Relaxed structures from a DFT study of interstitial O near the interface of SiO2 on 4H-SiC(11-20)

They can include metastable forms and reference structures, such as a clean host or a free molecule. Learned potentials proposed many of the starting structures, and made any amorphous part.

A periodic cell (C80H4O58Si106), relaxed in r2SCAN:
248
Lattice="10.6618 0 0 0 10.0772 0 0.455 0.5969 26.1351" pbc="T T T"
C 8.109 2.109 0.529
Si 2.807 0.145 0.618
C 2.83 2.066 0.586
C 6.423 9.512 0.611
Si 8.12 0.21 0.724
Si 4.576 5.176 0.713
C 4.554 7.068 0.652
Si 6.347 7.619 0.67
Si 1.026 2.626 0.767
Si 6.335 2.716 0.77
C 0.937 4.522 0.776
C 6.34 4.586 0.819
Si 9.925 5.347 0.79
C 10.054 7.214 0.77
C 1.089 9.505 0.757
Si 1.178 7.662 0.895
Si 9.024 2.726 2.138
Si 5.45 0.145 2.156
Si 0.128 0.167 2.224
Si 3.701 2.662 2.183
C 3.688 4.546 2.236
C 7.271 7.103 2.231
Si 3.722 7.705 2.246
Si 9.047 7.767 2.248
C 3.677 9.609 2.193
C 9.016 9.654 2.237
C 5.465 2.032 2.258
C 0.123 2.051 2.261
C 9.03 4.615 2.272
Si 1.915 5.157 2.285
Si 7.252 5.219 2.31
C 1.988 7.026 2.376
Si 2.803 0.163 3.745
C 2.796 2.055 3.739
C 8.136 2.086 3.722
C 6.358 9.613 3.724
Si 8.129 0.193 3.761
Si 1.015 2.677 3.792
Si 6.353 2.679 3.782
C 1.019 4.558 3.817
C 6.351 4.569 3.814
Si 4.58 5.196 3.779
Si 9.913 5.21 3.808
C 4.614 7.096 3.774
C 9.918 7.112 3.794
Si 1.038 7.716 3.825
Si 6.381 7.729 3.767
C 1.03 9.606 3.764
Si 0.134 0.167 5.307
Si 5.465 0.166 5.282
C 0.13 2.058 5.324
C 5.465 2.059 5.315
Si 3.686 2.682 5.29
Si 9.018 2.693 5.291
C 3.689 4.572 5.316
C 9.02 4.579 5.333
Si 1.915 5.202 5.337
Si 7.244 5.207 5.336
C 1.924 7.097 5.349
C 7.254 7.104 5.314
Si 3.701 7.722 5.306
Si 9.025 7.733 5.321
C 3.69 9.611 5.291
C 9.014 9.624 5.303
Si 2.799 0.168 6.834
Si 8.128 0.174 6.84
C 2.796 2.063 6.832
C 8.127 2.068 6.837
C 4.586 7.102 6.842
Si 6.36 7.729 6.844
C 1.021 9.617 6.85
C 6.352 9.617 6.831
Si 1.018 2.687 6.86
Si 6.349 2.688 6.854
C 1.024 4.576 6.871
C 6.354 4.577 6.867
Si 4.58 5.207 6.852
Si 9.911 5.211 6.861
C 9.915 7.108 6.858
Si 1.03 7.729 6.868
C 5.459 2.067 8.393
C 10.788 2.069 8.404
Si 3.681 2.688 8.374
Si 9.013 2.694 8.383
C 3.69 4.577 8.39
C 9.021 4.582 8.393
Si 1.916 5.21 8.403
Si 7.246 5.212 8.396
C 1.92 7.106 8.399
C 7.25 7.107 8.382
Si 3.695 7.728 8.374
Si 9.024 7.734 8.388
C 3.685 9.616 8.375
C 9.014 9.622 8.381
Si 5.46 10.249 8.375
Si 10.791 10.253 8.389
C 2.787 2.064 9.904
C 8.118 2.072 9.923
Si 1.013 2.696 9.947
Si 6.343 2.693 9.937
C 1.028 4.583 9.943
C 6.359 4.582 9.937
Si 4.583 5.209 9.927
Si 9.915 5.215 9.922
C 4.59 7.103 9.9
C 9.921 7.11 9.922
Si 1.031 7.736 9.929
Si 6.365 7.733 9.914
C 1.012 9.627 9.931
C 6.345 9.623 9.918
Si 2.791 10.248 9.914
Si 8.122 10.254 9.917
Si 3.667 2.688 11.435
C 7.278 7.112 11.445
Si 3.702 7.72 11.427
C 5.442 2.074 11.483
C 10.771 2.089 11.51
Si 9.001 2.7 11.459
C 3.694 4.57 11.464
C 9.032 4.588 11.456
Si 1.928 5.218 11.477
Si 7.255 5.215 11.467
C 1.927 7.112 11.457
Si 9.048 7.744 11.458
C 3.676 9.611 11.454
C 9.005 9.631 11.454
Si 5.441 10.259 11.455
Si 10.78 10.267 11.473
C 2.734 2.046 12.917
C 4.648 7.044 12.899
C 8.08 2.059 12.992
Si 6.326 2.699 13.04
C 6.375 4.581 13.024
Si 4.594 5.168 13.009
Si 9.946 5.244 12.969
C 9.949 7.127 13.004
Si 6.381 7.749 12.954
Si 1.069 7.755 13.005
C 0.996 9.632 13.011
C 6.304 9.64 12.989
Si 2.763 10.244 12.986
Si 8.081 10.24 12.985
Si 1.016 2.736 13.059
C 1.077 4.633 13.05
Si 3.563 2.604 14.444
Si 8.97 2.748 14.435
Si 3.853 7.691 14.391
C 9.032 4.629 14.479
Si 7.278 5.312 14.504
C 2.071 7.22 14.518
C 7.255 7.172 14.507
Si 9.013 7.72 14.526
C 3.721 9.534 14.474
C 8.983 9.574 14.468
Si 10.693 10.233 14.512
C 5.352 2.05 14.57
C 10.714 2.053 14.581
C 3.72 4.509 14.599
Si 1.988 5.339 14.599
Si 5.447 10.232 14.582
H 8.489 9.952 15.371
H 2.864 2.089 15.637
O 4.744 7.272 15.734
O 0.955 5.08 15.828
O 3.053 9.495 15.798
O 6.191 9.474 15.842
O 5.467 2.702 15.886
O 6.424 5.02 15.87
Si 10.011 5.342 15.911
O 9.695 6.951 15.855
Si 1.78 8.421 15.937
O 0.555 9.482 15.868
O 8.442 2.362 15.958
O 0.332 2.46 15.985
Si 4.979 4.292 16.006
Si 6.279 7.826 15.975
Si 9.676 2.846 16.925
O 9.587 4.461 17.215
O 1.669 7.593 17.306
O 4.345 4.607 17.448
O 6.901 7.486 17.442
O 9.684 2.115 18.327
Si 1.737 7.759 18.9
Si 7.112 8.127 18.925
Si 4.528 4.267 19.012
O 8.587 8.843 18.958
O 5.825 9.094 19.14
O 3.311 7.991 19.199
O 4.078 2.757 19.291
O 0.632 8.908 19.278
O 6.084 4.391 19.408
O 3.6 10.397 19.608
O 1.361 6.443 19.756
Si 4.369 9.024 19.847
Si 9.295 2.18 19.887
O 3.653 5.246 19.921
Si 9.848 9.285 19.859
O 7.749 2.514 20.122
O 7.144 7.123 20.176
Si 3.308 1.737 20.252
O 1.732 2.074 20.25
O 9.671 0.701 20.375
Si 6.854 3.733 20.675
O 10.15 3.225 20.752
Si 2.382 5.715 20.794
Si 0.974 3.005 21.331
O 7.702 4.91 21.371
O 4.569 8.659 21.407
O 9.842 8.714 21.435
O 1.662 4.452 21.474
Si 7.052 6.367 21.61
O 9.967 7.238 21.704
O 3.754 1.725 21.801
O 5.817 3.218 21.775
O 2.906 6.689 21.98
O 5.495 6.283 22.066
Si 4.329 7.37 22.36
Si 5.035 2.149 22.679
O 1.011 2.283 22.789
O 7.78 7.104 22.839
Si 9.001 8.181 22.871
O 5.965 0.877 22.969
O 8.112 9.549 23.15
Si 7.262 0.606 23.912
O 8.103 2.006 23.933
O 4.382 7.866 23.894
O 4.547 2.833 24.05
O 10.055 3.767 24.058
O 10.102 8.174 24.065
Si 0.869 3.117 24.169
O 2.246 3.99 24.338
O 7.604 4.548 24.442
Si 8.656 3.287 24.75
Si 3.659 3.632 25.121
Si 3.962 8.335 25.374
Si 10.296 8.959 25.443
O 6.502 10.442 25.366
O 4.338 5.065 25.525
Si 7.774 5.781 25.514
O 7.466 7.406 25.494
O 0.973 9.928 25.531
O 3.876 9.975 25.477
O 9.165 10.115 25.546
O 0.769 2.434 25.639
H 6.026 2.864 25.741
O 9.384 5.64 25.689
O 2.477 7.727 25.713
H 1.918 5.515 26.039

A periodic cell (C80H4O58Si106, charge -1, net moment 1 μB), relaxed in r2SCAN:
248
Lattice="10.6618 0 0 0 10.0772 0 0.455 0.5969 26.1351" pbc="T T T"
C 8.116 2.127 0.525
Si 2.82 0.18 0.625
C 2.842 2.099 0.573
C 6.433 9.535 0.637
Si 8.133 0.226 0.723
Si 1.033 2.65 0.726
Si 4.592 5.203 0.731
C 4.573 7.091 0.714
C 10.068 7.241 0.741
Si 6.358 7.637 0.674
Si 6.342 2.739 0.759
C 0.945 4.551 0.783
C 6.355 4.61 0.822
Si 9.935 5.372 0.783
C 1.102 9.534 0.762
Si 1.192 7.689 0.895
Si 9.032 2.743 2.128
Si 0.138 0.189 2.222
Si 5.459 0.163 2.17
C 0.133 2.072 2.238
Si 3.704 2.682 2.175
C 3.694 4.565 2.246
C 7.287 7.121 2.232
Si 9.062 7.786 2.233
C 3.685 9.633 2.207
C 9.029 9.672 2.238
C 5.471 2.052 2.252
C 9.04 4.635 2.27
Si 1.921 5.177 2.289
Si 7.264 5.237 2.309
Si 3.731 7.728 2.274
C 1.993 7.048 2.384
C 2.801 2.072 3.736
C 8.142 2.1 3.717
C 6.366 9.627 3.732
Si 2.809 0.181 3.75
Si 8.137 0.207 3.759
Si 1.019 2.692 3.78
Si 6.358 2.694 3.775
C 1.025 4.573 3.822
C 6.358 4.584 3.815
Si 4.585 5.211 3.786
Si 9.92 5.224 3.806
C 4.622 7.111 3.796
C 9.925 7.126 3.788
Si 1.044 7.732 3.829
Si 6.39 7.743 3.77
C 1.036 9.623 3.767
Si 0.139 0.178 5.307
Si 5.47 0.176 5.285
C 0.133 2.07 5.317
C 5.468 2.07 5.31
Si 3.688 2.693 5.288
Si 9.021 2.703 5.286
C 3.692 4.583 5.323
C 9.024 4.59 5.332
Si 1.918 5.212 5.344
Si 7.248 5.217 5.338
C 7.261 7.114 5.317
Si 3.706 7.734 5.32
Si 9.031 7.743 5.317
C 3.694 9.623 5.296
C 9.02 9.634 5.302
C 1.928 7.109 5.358
Si 2.801 0.175 6.836
Si 8.131 0.18 6.838
C 2.796 2.07 6.83
C 8.128 2.074 6.83
Si 6.35 2.694 6.849
Si 6.363 7.734 6.848
C 6.355 9.623 6.831
Si 1.019 2.694 6.859
C 1.025 4.583 6.881
C 6.355 4.583 6.869
Si 4.58 5.213 6.861
Si 9.912 5.217 6.864
C 4.588 7.108 6.854
C 9.918 7.113 6.856
Si 1.032 7.735 6.877
C 1.023 9.624 6.852
C 5.456 2.068 8.384
C 10.787 2.072 8.4
Si 3.678 2.691 8.374
Si 9.011 2.695 8.379
C 3.688 4.58 8.398
C 9.019 4.583 8.393
Si 1.913 5.213 8.421
Si 7.243 5.213 8.402
C 1.919 7.109 8.412
C 7.25 7.108 8.386
Si 3.695 7.73 8.386
Si 9.025 7.734 8.388
C 3.685 9.619 8.375
C 9.015 9.623 8.377
Si 5.461 10.251 8.373
Si 10.791 10.254 8.392
C 2.78 2.063 9.899
C 8.114 2.068 9.911
Si 6.337 2.691 9.929
C 6.352 4.579 9.94
Si 4.574 5.208 9.94
Si 9.91 5.211 9.929
C 4.586 7.101 9.911
C 9.919 7.105 9.918
Si 1.028 7.733 9.948
Si 6.362 7.729 9.922
C 1.011 9.625 9.934
C 6.345 9.619 9.911
Si 2.788 10.247 9.913
Si 8.122 10.249 9.913
Si 1.007 2.695 9.951
C 1.022 4.583 9.967
Si 3.654 2.686 11.433
Si 3.695 7.716 11.442
C 3.672 9.607 11.445
C 9.008 9.615 11.441
Si 5.438 10.251 11.445
C 5.429 2.067 11.46
C 10.765 2.086 11.505
Si 8.993 2.691 11.453
C 3.674 4.567 11.473
C 9.025 4.579 11.457
Si 1.911 5.217 11.523
Si 7.245 5.208 11.48
C 1.92 7.11 11.487
C 7.272 7.103 11.451
Si 9.047 7.73 11.455
Si 10.779 10.26 11.479
C 2.719 2.044 12.909
C 4.632 7.038 12.914
C 8.056 2.015 12.952
Si 6.313 2.689 13.011
C 6.339 4.574 13.023
Si 4.564 5.161 13.025
Si 9.938 5.237 13.002
C 9.945 7.112 12.99
Si 6.371 7.734 12.966
C 0.993 9.625 13.016
C 6.305 9.619 12.967
Si 2.757 10.243 12.975
Si 8.08 10.207 12.97
Si 1 2.733 13.066
C 1.063 4.635 13.128
Si 1.066 7.751 13.051
C 8.856 4.515 14.3
Si 3.553 2.602 14.435
Si 8.933 2.676 14.406
Si 3.847 7.699 14.413
C 3.728 9.546 14.441
C 5.345 2.042 14.52
Si 7.219 5.312 14.538
C 7.24 7.171 14.527
Si 9.008 7.685 14.504
C 8.988 9.545 14.456
Si 5.451 10.234 14.542
Si 10.695 10.216 14.527
C 10.702 2.038 14.558
C 3.704 4.503 14.615
C 2.065 7.245 14.598
Si 1.975 5.356 14.714
H 8.483 9.912 15.357
H 2.877 2.08 15.635
O 5.536 2.687 15.814
O 9.728 6.909 15.753
O 4.743 7.315 15.754
O 6.195 9.512 15.811
O 3.095 9.595 15.768
O 8.442 2.271 15.928
O 0.332 2.493 15.935
O 6.373 5.048 15.908
O 0.576 9.498 15.891
Si 4.969 4.239 16.014
Si 6.279 7.871 16.006
Si 1.863 8.516 16.04
O 1.069 5.149 16.056
Si 10.351 5.746 16.703
Si 9.66 2.849 16.864
O 9.429 4.452 16.988
O 4.28 4.383 17.436
O 6.908 7.604 17.474
O 1.942 7.862 17.501
O 10.512 6.458 18.115
O 9.73 2.203 18.304
Si 0.913 7.512 18.734
Si 4.515 3.973 18.988
Si 6.988 8.265 18.982
O 10.862 8.914 19.082
O 8.275 9.242 19.099
O 4.231 2.382 19.194
O 5.621 9.082 19.197
O 6.078 4.226 19.327
O 3.729 7.299 19.793
O 3.281 10.041 19.792
Si 9.425 2.276 19.897
O 3.58 4.865 19.884
O 1.4 6.775 20.047
Si 9.63 9.397 19.985
Si 4.274 8.763 20.069
Si 3.285 1.528 20.203
O 1.835 2.235 20.187
O 7.857 2.511 20.158
O 7.206 7.176 20.157
O 9.815 0.834 20.464
O 10.279 3.406 20.641
Si 6.885 3.7 20.623
Si 2.718 6.021 20.681
Si 1.137 3.295 21.221
O 7.751 4.899 21.25
O 1.75 4.739 21.404
O 9.645 8.571 21.364
Si 7.245 6.387 21.57
O 3.789 1.649 21.74
O 4.695 8.77 21.654
O 5.849 3.235 21.756
O 5.784 6.397 22.243
O 3.197 6.577 22.171
Si 4.534 7.398 22.497
Si 5.001 2.19 22.625
O 1.105 2.508 22.685
O 8.243 6.97 22.712
Si 9.009 8.381 22.818
O 5.923 0.949 23.032
O 7.962 9.539 23.214
O 8.125 2.015 23.945
Si 7.202 0.674 23.951
O 4.485 2.905 23.982
O 10.05 3.813 24.046
O 10.178 8.325 23.95
Si 0.897 3.227 24.101
O 4.577 7.85 24.05
O 2.238 4.128 24.384
O 7.603 4.562 24.446
Si 8.671 3.312 24.738
Si 3.657 3.699 25.094
Si 4.007 8.359 25.434
Si 10.33 8.998 25.399
O 6.491 10.516 25.422
O 4.367 5.103 25.541
Si 7.778 5.805 25.501
O 7.457 7.429 25.479
O 0.997 9.97 25.535
O 3.902 9.998 25.509
O 9.173 10.122 25.55
O 0.799 2.487 25.57
H 6.02 2.907 25.73
O 9.387 5.673 25.687
O 2.507 7.758 25.727
H 1.924 5.554 26.05

A periodic cell (C80H4O58Si106), relaxed in r2SCAN:
248
Lattice="10.6618 0 0 0 10.0772 0 0.455 0.5969 26.1351" pbc="T T T"
C 8.08 2.081 0.533
Si 2.81 0.125 0.632
C 2.825 2.047 0.588
Si 4.565 5.155 0.715
C 4.553 7.046 0.665
C 10.04 7.203 0.707
Si 6.348 7.586 0.67
C 6.415 9.487 0.698
Si 8.115 0.189 0.75
Si 1.021 2.613 0.797
Si 6.317 2.697 0.785
C 0.941 4.508 0.789
C 6.336 4.565 0.832
Si 9.928 5.328 0.778
C 1.087 9.49 0.766
Si 1.166 7.645 0.884
Si 9.024 2.71 2.141
Si 5.459 0.117 2.216
Si 0.135 0.154 2.234
Si 3.701 2.643 2.191
C 3.692 4.528 2.246
C 7.278 7.085 2.23
Si 9.054 7.751 2.226
C 3.684 9.592 2.207
C 9.026 9.637 2.249
C 0.125 2.039 2.289
C 5.463 2.008 2.275
C 9.036 4.603 2.272
Si 1.92 5.144 2.296
Si 7.256 5.202 2.317
Si 3.725 7.689 2.254
C 1.985 7.014 2.369
C 8.144 2.073 3.731
Si 2.812 0.15 3.756
Si 8.143 0.178 3.776
C 2.804 2.043 3.75
Si 1.023 2.666 3.809
Si 6.362 2.665 3.793
C 1.03 4.547 3.83
C 6.363 4.555 3.826
Si 4.591 5.182 3.786
Si 9.924 5.198 3.812
C 4.624 7.081 3.779
C 9.929 7.099 3.78
Si 1.049 7.704 3.824
Si 6.393 7.713 3.775
C 1.041 9.593 3.771
C 6.373 9.596 3.762
Si 0.153 0.158 5.314
Si 5.484 0.155 5.305
C 0.145 2.048 5.339
C 5.481 2.049 5.328
Si 3.702 2.672 5.298
Si 9.035 2.683 5.3
C 3.706 4.562 5.327
C 9.039 4.57 5.346
Si 1.931 5.193 5.348
Si 7.262 5.196 5.347
C 1.941 7.088 5.349
C 7.274 7.091 5.317
Si 3.719 7.713 5.311
Si 9.044 7.722 5.319
C 3.708 9.601 5.298
C 9.035 9.613 5.311
Si 2.823 0.162 6.839
Si 8.153 0.166 6.848
C 2.818 2.057 6.841
C 8.149 2.062 6.846
C 4.611 7.094 6.844
C 6.378 9.609 6.844
Si 1.041 2.682 6.869
Si 6.372 2.682 6.863
C 1.047 4.569 6.889
C 6.379 4.571 6.882
Si 4.603 5.2 6.862
Si 9.935 5.204 6.881
C 9.94 7.1 6.859
Si 1.054 7.721 6.868
Si 6.386 7.721 6.85
C 1.046 9.61 6.85
C 0.153 2.067 8.407
C 5.486 2.064 8.402
Si 3.709 2.686 8.379
Si 9.041 2.691 8.391
C 3.719 4.575 8.404
C 9.052 4.579 8.427
Si 1.943 5.209 8.422
Si 7.275 5.208 8.414
C 1.951 7.103 8.396
C 7.283 7.102 8.387
Si 3.727 7.725 8.375
Si 9.057 7.726 8.396
C 3.717 9.613 8.375
C 9.046 9.616 8.383
Si 0.159 10.25 8.386
Si 5.491 10.245 8.382
C 2.816 2.066 9.906
C 8.151 2.071 9.927
Si 1.044 2.698 9.945
Si 6.375 2.693 9.943
Si 4.616 5.211 9.939
C 4.63 7.104 9.897
C 9.961 7.105 9.934
Si 1.069 7.735 9.924
Si 6.405 7.732 9.919
C 1.05 9.627 9.918
C 6.384 9.622 9.918
Si 2.826 10.25 9.908
Si 8.16 10.249 9.917
C 1.061 4.584 9.976
C 6.396 4.582 9.959
Si 9.949 5.213 9.972
Si 3.699 2.698 11.433
C 1.971 7.12 11.445
C 7.33 7.111 11.446
Si 3.75 7.725 11.421
C 3.72 9.616 11.442
C 9.056 9.621 11.443
Si 5.484 10.26 11.45
Si 10.823 10.276 11.449
C 5.469 2.078 11.481
C 10.806 2.1 11.495
Si 9.036 2.703 11.461
C 3.724 4.579 11.479
C 9.075 4.59 11.545
Si 1.958 5.233 11.516
Si 7.297 5.219 11.498
Si 9.099 7.733 11.476
C 8.085 2.026 12.948
C 2.769 2.067 12.913
C 4.716 7.051 12.885
Si 6.351 2.711 13.03
Si 1.053 2.764 13.033
C 6.412 4.592 13.046
Si 4.637 5.177 13.018
C 10.002 7.126 13.038
Si 6.456 7.746 12.961
Si 1.117 7.776 12.981
C 6.361 9.633 12.972
C 1.042 9.653 12.973
Si 8.127 10.22 12.96
Si 2.808 10.269 12.96
C 1.123 4.658 13.137
Si 9.992 5.244 13.114
Si 3.6 2.625 14.44
Si 8.951 2.654 14.39
Si 3.917 7.728 14.353
C 3.807 9.575 14.42
C 9.043 9.6 14.449
Si 10.733 10.307 14.443
C 10.745 2.108 14.501
C 7.348 7.181 14.531
C 2.139 7.294 14.463
Si 5.519 10.261 14.547
C 5.393 2.072 14.561
C 3.773 4.529 14.605
C 8.97 4.536 14.611
Si 7.267 5.32 14.569
Si 9.124 7.748 14.577
Si 2.076 5.393 14.663
H 8.561 9.989 15.353
H 2.92 2.113 15.642
O 4.791 7.314 15.699
Si 1.884 8.616 15.825
O 6.244 9.509 15.815
O 3.209 9.584 15.78
O 0.709 9.719 15.805
O 0.445 2.557 15.874
O 5.539 2.72 15.872
O 6.397 5.073 15.931
O 9.951 7.194 15.906
Si 6.328 7.861 15.941
O 8.558 2.258 15.957
Si 4.984 4.286 16.041
O 9.438 4.646 16.03
O 1.274 5.263 16.082
Si 9.767 3.144 16.655
Si 0.469 6.487 16.805
O 1.565 7.698 17.081
O 6.968 7.512 17.377
O 4.283 4.528 17.467
O 9.829 3.176 18.242
O 10.955 6.164 18.384
Si 6.778 7.969 18.919
Si 4.284 4.186 19.044
O 5.194 8.28 19.038
O 9.659 0.836 19.324
O 3.798 2.667 19.267
O 7.851 9.139 19.255
Si 0.962 7.262 19.442
O 2.485 7.877 19.361
O 10.515 8.436 19.47
Si 9.331 2.385 19.577
O 5.8 4.349 19.567
O 3.61 10.198 19.585
O 7.757 2.62 19.84
O 3.294 5.194 19.833
Si 3.827 8.63 19.834
Si 9.326 9.444 19.879
O 7.18 6.826 19.966
Si 3.208 1.518 20.224
O 1.603 1.646 20.357
Si 6.811 3.664 20.628
O 1.099 6.393 20.816
O 10.105 2.924 20.886
Si 2.351 5.417 21.149
Si 0.922 2.626 21.445
O 7.709 4.785 21.363
O 4.106 8.333 21.402
Si 7.293 6.332 21.494
O 9.326 9.454 21.5
O 1.755 3.998 21.589
O 3.709 1.657 21.751
O 5.931 2.976 21.765
O 5.866 6.508 22.233
O 3.273 6.023 22.338
O 8.436 7.109 22.328
Si 4.415 7.171 22.478
Si 4.947 2.097 22.664
Si 8.909 8.582 22.793
O 0.945 1.988 22.946
O 5.721 0.779 23.124
O 7.681 9.348 23.48
O 7.951 1.944 23.948
O 4.425 7.833 23.944
O 10.128 8.43 23.867
O 4.487 2.916 23.969
O 9.998 3.624 24.036
Si 7.019 0.61 24.057
Si 0.807 2.975 24.224
O 2.154 3.9 24.372
O 7.589 4.526 24.435
Si 8.586 3.218 24.737
Si 3.611 3.624 25.111
Si 3.958 8.311 25.396
Si 10.306 8.994 25.374
O 4.29 5.056 25.534
Si 7.78 5.736 25.528
O 7.464 7.357 25.483
O 0.986 9.943 25.531
O 3.852 9.947 25.487
O 9.154 10.12 25.559
O 6.38 10.558 25.552
O 0.698 2.398 25.731
H 5.983 2.912 25.749
O 9.395 5.587 25.676
O 2.468 7.703 25.708
H 1.925 5.494 26.052

A periodic cell (C80H4O58Si106), relaxed in HSE06:
248
Lattice="10.6618 0 0 0 10.0772 0 0.455 0.5969 26.1351" pbc="T T T"
C 8.117 2.124 0.545
Si 2.823 0.174 0.641
C 2.852 2.095 0.587
Si 8.136 0.223 0.747
Si 4.598 5.2 0.748
C 4.577 7.086 0.711
C 10.069 7.241 0.724
Si 6.366 7.627 0.68
C 6.435 9.531 0.664
Si 1.047 2.653 0.753
Si 6.345 2.736 0.779
C 0.955 4.551 0.808
Si 9.946 5.369 0.801
C 1.102 9.532 0.767
C 6.36 4.602 0.852
Si 1.194 7.687 0.899
Si 9.039 2.74 2.14
Si 0.146 0.185 2.231
Si 5.469 0.152 2.191
Si 3.714 2.676 2.186
C 7.296 7.117 2.24
Si 9.07 7.783 2.23
C 3.693 9.627 2.219
C 5.477 2.041 2.268
C 0.139 2.068 2.257
C 3.703 4.559 2.263
C 9.049 4.632 2.288
Si 1.931 5.174 2.306
Si 7.274 5.234 2.329
Si 3.738 7.724 2.275
C 9.039 9.667 2.253
C 2 7.045 2.389
C 2.808 2.066 3.745
C 8.15 2.096 3.727
C 6.376 9.621 3.748
Si 2.816 0.176 3.756
Si 8.145 0.202 3.768
Si 1.028 2.687 3.79
Si 6.367 2.688 3.783
C 1.035 4.568 3.837
C 6.367 4.579 3.831
Si 4.595 5.206 3.794
Si 9.931 5.221 3.818
C 4.631 7.106 3.798
C 9.936 7.121 3.787
Si 1.054 7.728 3.831
Si 6.399 7.738 3.774
C 1.045 9.618 3.774
Si 0.148 0.173 5.307
Si 5.478 0.171 5.289
C 0.141 2.063 5.326
C 5.476 2.064 5.317
Si 3.698 2.687 5.289
Si 9.031 2.698 5.289
C 3.703 4.577 5.331
C 9.035 4.585 5.348
Si 1.929 5.208 5.35
Si 7.26 5.212 5.345
C 7.272 7.107 5.32
Si 3.716 7.728 5.317
Si 9.041 7.738 5.314
C 3.704 9.617 5.302
C 9.031 9.628 5.307
C 1.939 7.103 5.36
Si 2.81 0.17 6.833
Si 8.14 0.174 6.834
C 2.805 2.064 6.832
C 8.136 2.069 6.834
Si 6.36 2.689 6.847
Si 6.374 7.729 6.843
C 6.365 9.617 6.834
Si 1.029 2.688 6.857
C 1.036 4.576 6.888
C 6.367 4.578 6.877
Si 4.592 5.208 6.86
Si 9.925 5.212 6.874
C 4.6 7.102 6.852
C 9.93 7.106 6.855
Si 1.043 7.729 6.871
C 1.034 9.617 6.852
C 5.465 2.062 8.382
C 10.795 2.065 8.399
Si 3.688 2.684 8.366
Si 9.022 2.689 8.372
C 3.7 4.573 8.399
C 9.032 4.577 8.418
Si 1.926 5.207 8.416
Si 7.257 5.208 8.402
C 1.932 7.102 8.408
C 7.264 7.102 8.382
Si 3.707 7.724 8.375
Si 9.037 7.726 8.377
C 3.695 9.613 8.375
C 9.026 9.616 8.372
Si 5.469 10.245 8.364
Si 10.801 10.248 8.38
C 2.787 2.055 9.892
C 8.124 2.063 9.905
Si 1.018 2.686 9.937
Si 6.347 2.685 9.915
C 6.37 4.573 9.944
Si 4.59 5.203 9.929
C 4.6 7.095 9.902
C 9.934 7.095 9.91
Si 1.042 7.725 9.932
Si 6.373 7.724 9.905
C 1.021 9.617 9.923
C 6.354 9.614 9.903
Si 2.796 10.239 9.904
Si 8.13 10.242 9.894
C 1.035 4.574 9.969
Si 9.926 5.205 9.951
C 5.433 2.061 11.444
Si 3.663 2.677 11.415
Si 9.007 2.684 11.431
C 7.287 7.097 11.435
Si 3.711 7.71 11.424
Si 9.059 7.72 11.428
C 3.68 9.599 11.443
C 9.017 9.606 11.423
Si 5.442 10.244 11.424
C 10.774 2.077 11.494
C 3.694 4.559 11.467
C 9.041 4.571 11.524
Si 1.93 5.211 11.504
Si 7.261 5.206 11.473
C 1.936 7.101 11.471
Si 10.788 10.251 11.454
C 2.729 2.033 12.896
C 8.047 2.01 12.912
C 4.652 7.032 12.897
Si 6.385 7.731 12.939
C 6.305 9.614 12.95
Si 8.075 10.203 12.926
Si 1.018 2.721 13.035
Si 6.307 2.682 12.982
C 6.373 4.567 13.018
Si 4.594 5.156 13.003
C 9.959 7.101 12.97
Si 1.085 7.742 13.02
C 1.002 9.615 12.989
Si 2.766 10.231 12.97
C 1.089 4.624 13.121
Si 9.971 5.228 13.053
Si 8.922 2.6 14.35
Si 3.575 2.594 14.409
Si 3.862 7.701 14.389
Si 9.02 7.74 14.434
C 8.991 9.579 14.411
C 5.364 2.04 14.498
C 10.71 2.033 14.525
Si 7.205 5.311 14.524
C 7.273 7.167 14.502
C 3.718 9.541 14.463
Si 5.448 10.23 14.522
Si 10.711 10.211 14.483
C 3.745 4.491 14.586
C 8.922 4.5 14.55
Si 2.05 5.347 14.648
C 2.083 7.234 14.559
H 8.481 9.916 15.32
H 2.916 2.08 15.625
O 9.863 7.098 15.691
O 4.767 7.306 15.716
O 5.584 2.689 15.763
O 3.103 9.524 15.789
O 6.215 9.511 15.773
O 8.458 2.227 15.906
O 0.352 2.475 15.903
O 6.382 5.056 15.901
O 0.602 9.527 15.85
Si 4.991 4.223 15.996
O 9.382 4.579 16.036
O 1.156 5.144 16.007
Si 6.292 7.875 15.963
Si 1.832 8.477 16.017
Si 10.447 5.844 16.479
Si 9.667 2.961 16.691
O 4.305 4.346 17.414
O 6.934 7.608 17.412
O 1.723 7.728 17.436
O 10.411 6.141 18.025
O 9.673 3.153 18.233
Si 0.754 7.277 18.7
Si 6.896 8.27 18.916
Si 4.532 3.943 18.971
O 10.582 8.586 19.061
O 5.48 8.998 19.075
O 8.093 9.337 19.093
O 4.213 2.363 19.165
O 6.098 4.163 19.31
O 9.959 0.98 19.549
Si 9.477 2.49 19.737
O 3.62 4.874 19.844
O 3.539 7.323 19.755
Si 9.532 9.534 19.804
O 3.227 10.048 19.787
O 1.305 6.548 19.98
O 7.145 7.145 20.032
Si 4.179 8.742 20.028
Si 3.288 1.527 20.202
O 1.842 2.229 20.216
O 7.93 2.531 20.16
Si 6.916 3.701 20.624
Si 2.716 5.981 20.659
O 10.313 3.357 20.767
O 7.758 4.937 21.208
Si 1.187 3.26 21.295
O 1.836 4.687 21.45
O 9.574 9.27 21.391
Si 7.313 6.454 21.484
O 4.687 8.745 21.579
O 3.825 1.666 21.719
O 5.905 3.22 21.764
O 3.294 6.527 22.118
O 5.93 6.523 22.299
O 8.478 7.132 22.375
Si 4.582 7.409 22.485
Si 5.008 2.215 22.635
O 1.158 2.475 22.748
Si 9.031 8.594 22.747
O 5.886 0.966 23.089
O 7.844 9.492 23.34
O 10.196 8.457 23.88
Si 7.155 0.693 24.017
O 8.107 2.01 23.976
O 4.473 2.957 23.963
O 4.541 7.883 24.025
Si 0.903 3.212 24.149
O 10.053 3.773 24.058
O 2.225 4.133 24.433
O 7.62 4.564 24.467
Si 8.673 3.302 24.765
Si 3.658 3.708 25.114
Si 4.001 8.359 25.434
Si 10.338 9.022 25.381
Si 7.791 5.785 25.543
O 7.469 7.402 25.495
O 3.9 9.994 25.526
O 6.473 10.566 25.494
O 0.799 2.485 25.613
O 4.371 5.104 25.563
O 1.004 9.982 25.558
O 9.175 10.131 25.572
H 6.017 2.933 25.743
O 9.4 5.643 25.713
O 2.506 7.758 25.733
H 1.934 5.554 26.076
